Calculated properties

Within r2SCAN+rVV10, initially unpassivated molybdenum (211) surface with nitrogen adsorbed to an areal density of 8.3 atoms/nm² (0.97 nm² surface cell) (remark: a rebuilt layer, which a real surface needn't reach; r2SCAN+rVV10's magnetism here may be an artefact; this method missed its lab check on level shifts) is found to have a work function of 4.55 eV and a change in work function from the unmodified surface of 0.35 eV.

Within rev-vdW-DF2, a layer of adsorbed CH3C on the Al/Cu-terminated (101) facet of θ-CuAl2 (surface cell area 1.41 nm²) (remark: the surface itself rearranges; at best metastable in rev-vdW-DF2) is found to have a work function (7.1 per nm²) of 3.99 eV and a mean Bader charge per adsorbate (7.1 per nm²) of -1.73 e.

Within RPBE//r2SCAN+rVV10, initially unpassivated gold (100) surface with hydrogen adsorbed to an areal density of 3.0 atoms/nm² (1.34 nm² surface cell) (remark: r2SCAN+rVV10 missed its lab check on level shifts) is found to have a work function of 4.88 eV and a change in work function from the unmodified surface of 0.03 eV.